First-principles data

Compound  Case  Method  Remark  Result
bare W(110)  MoOF4 adsorbed on a full inhibitor layer of butanethiol (bound by BuSH → C4H9S* + ½ H2; 6.1 per nm²), 1.48 nm² cell, gas at 10 Pa  transition-state theory on optB88-vdW//r²SCAN+rVV10  not checked against measurements; the adsorbed precursor is ionized, so this holds only at about one per cell; with estimated vibrations  log10 of the equilibrium fractional coverage by the intact molecule, ignoring reactions (400 °C) -3.7
amorphous HfO₂ with a surface F density of 6.7 nm⁻²  (cyclopentadienyl)tris(dimethylamido)hafnium adsorbed, 1.19 nm² cell, gas at 10 Pa  transition-state theory on rev-vdW-DF2//r²SCAN+rVV10  not checked against measurements; one patch of a glass that a learned potential made; the slab has a lower form  log10 of the equilibrium fractional coverage by the intact molecule, ignoring reactions (250 °C) -3.9
clean Cu(111) surface  tris(tert-butoxy)(hydroxy)silane adsorbed on a full inhibitor layer of butanethiol (bound by BuSH → C4H9S* + ½ H2; 6.1 per nm²), 1.48 nm² cell, gas at 10 Pa  transition-state theory on r²SCAN+rVV10  not checked against measurements; with estimated vibrations  log10 of the equilibrium fractional coverage by the intact molecule, ignoring reactions (250 °C) -11.1
TiN(111) covered by a complete O layer continuing the N sublattice, with H on one third of the O atoms  dicarbonyl(cyclopentadienyl)cobalt adsorbed, 0.93 nm² cell, gas at 10 Pa  transition-state theory on rev-vdW-DF2//r²SCAN+rVV10  not checked against measurements  log10 of the equilibrium fractional coverage by the intact molecule, ignoring reactions (250 °C) -6.5
amorphous Ta₂O₅ (4.7 OH/nm²) after O-H* + RuCp2 → O-Ru(C₅H₅)* + CpH  H2 adsorbed, 1.27 nm² cell, gas at 10 Pa  transition-state theory on r²SCAN+rVV10  not checked against measurements; a bond of the adsorbed molecule is much longer than in the gas; one patch of a glass that a learned potential made; the reference surface relaxed to a lower form; the slab has a lower form  log10 of the equilibrium fractional coverage by the intact molecule, ignoring reactions (250 °C) -6.2
amorphous SiO₂ with 4.1 OH per 100 Å² of surface  hydridodimethylaluminium adsorbed, 1.45 nm² cell, gas at 10 Pa  transition-state theory on HSE06-D3(BJ)//r²SCAN+rVV10  not checked against measurements; one patch of a glass that a learned potential made; the slab has a lower form  log10 of the equilibrium fractional coverage by the intact molecule, ignoring reactions (250 °C) -1.4
a-Si₃N₄ with 4.3 NH₂/nm² and 4.3 NH/nm²  MoO2Cl2 adsorbed on a full inhibitor layer of octylphosphonic acid (bound by OctPO3H2 + NH2* → PC8H18O3* + NH3; 4.3 per nm²), less one molecule per cell,, 1.16 nm² cell, gas at 10 Pa  transition-state theory on rev-vdW-DF2//r²SCAN+rVV10  not checked against measurements; one patch of a glass that a learned potential made; the reference layer relaxed to a lower form; the slab has a lower form; with estimated vibrations  log10 of the equilibrium fractional coverage by the intact molecule, ignoring reactions (400 °C) -10.1
wurtzite-type CoO(0001) surface with a bridging OH coverage of 5.7 nm⁻² (model of the native oxide of Co)  MoO2Cl2 adsorbed on a full inhibitor layer of 3-hexyne (bound by hexyne + H* → C6H11*; 2.8 per nm²), 1.40 nm² cell, gas at 10 Pa  transition-state theory on optB88-vdW//r²SCAN+rVV10  not checked against measurements; this method nearly closes the oxide's gap; with estimated vibrations  log10 of the equilibrium fractional coverage by the intact molecule, ignoring reactions (400 °C) -8.5
bare cubic TaN(100), distorted  tricarbonyl(cycloheptatriene)molybdenum adsorbed, 1.54 nm² cell, gas at 10 Pa  transition-state theory on r²SCAN+rVV10  not checked against measurements; a structure isn't fully relaxed; its electronic state is in doubt; the adsorbed molecule has a nearly broken bond; the ideal slab's distortion is peculiar to this cell  log10 of the equilibrium fractional coverage by the intact molecule, ignoring reactions (250 °C) 0.0
clean Mo(110) surface  (cyclopentadienyl)indium adsorbed on a full inhibitor layer of (dimethylamino)trimethylsilane (bound by SiMe3(NMe2) → SiC5H14N* + ½ H2; 2.0 per nm²), 1.54 nm² cell, gas at 10 Pa  transition-state theory on optB88-vdW//r²SCAN+rVV10  not checked against measurements; it binds more strongly between the inhibitors; rates may be too high at low temperature; with estimated vibrations  log10 of the equilibrium fractional coverage by the intact molecule, ignoring reactions (250 °C) -8.0
NH₂/H-terminated Si(100)-(2×1) (one of each per dimer, all NH₂ on the same side of the dimer row)  tetrakis(dimethylamido)hafnium adsorbed on a full inhibitor layer of butanethiol (bound by BuSH + NH2* → C4H9S* + NH3; 3.4 per nm²), less one molecule per cell,, 1.18 nm² cell, gas at 10 Pa  transition-state theory on HSE06-D3(BJ)//r²SCAN+rVV10  not checked against measurements; with estimated vibrations  log10 of the equilibrium fractional coverage by the intact molecule, ignoring reactions (250 °C) -7.7
Mo native oxide, modeled as a-MoO₃ with 4.1 OH/nm²  tetrakis(dimethylamido)hafnium adsorbed on a full inhibitor layer of butylphosphonic acid (bound by BuPO3H2 + OH* → PC4H10O3* + H2O; 3.4 per nm²), 1.46 nm² cell, gas at 10 Pa  transition-state theory on rev-vdW-DF2//r²SCAN+rVV10  not checked against measurements; its electronic state is in doubt; one patch of a glass that a learned potential made; with estimated vibrations  log10 of the equilibrium fractional coverage by the intact molecule, ignoring reactions (250 °C) -8.1
(2×2) oxygen-covered Ru(0001) surface (¼ ML in threefold hcp sites)  MoO2Cl2 adsorbed on a full inhibitor layer of butanethiol (bound by BuSH → C4H9S* + ½ H2; 5.7 per nm²), 1.76 nm² cell, gas at 10 Pa  transition-state theory on optB88-vdW//r²SCAN+rVV10  not checked against measurements; with estimated vibrations  log10 of the equilibrium fractional coverage by the intact molecule, ignoring reactions (400 °C) -8.4
bare TiC(100)  Mo(CO)6 adsorbed, 1.21 nm² cell, gas at 10 Pa  transition-state theory on rev-vdW-DF2//r²SCAN+rVV10  not checked against measurements  log10 of the equilibrium fractional coverage by the intact molecule, ignoring reactions (250 °C) -5.3
amorphous Al₂O₃ with 7.2 OH per 100 Å² of surface  GaCl3 adsorbed on a full inhibitor layer of aniline (bound by aniline + OH* → C6H6N* + H2O; 4.5 per nm²), 1.11 nm² cell, gas at 10 Pa  transition-state theory on r²SCAN+rVV10  not checked against measurements; one patch of a glass that a learned potential made; the slab has a lower form; with estimated vibrations  log10 of the equilibrium fractional coverage by the intact molecule, ignoring reactions (250 °C) -9.4